DFT results

Within PBEsol, a single C adatom on Ru(0001) (remark: the same calculation in r2SCAN+rVV10 missed its lab check on barriers) is found to have a hopping diffusion barrier in the easiest direction of 0.806 eV.
a single Mo adatom on Cu(100) with Ti in a quarter of its top layer was studied in RPBE (remark: not checked against measurements; the adatom is metastable, as it's lower once it enters or rearranges the surface; the added element's arrangement is assumed), where its hopping diffusion barrier in the easiest direction equals 0.603 eV and its barrier for exchange with a surface atom equals 0.109 eV.
a single molybdenum adatom on two pseudomorphic layers of Pd on Mo(110) was studied in r2SCAN+rVV10 (remark: not checked against measurements; a lower route may have been missed; a lower site may have been missed; the adatom is metastable, as it's lower once it enters or rearranges the surface; it may sink or react before it hops; the adatom is partly embedded, or the surface buckles under it; the added element's arrangement is assumed), where its hopping diffusion barrier in the easiest direction equals 0.704 eV.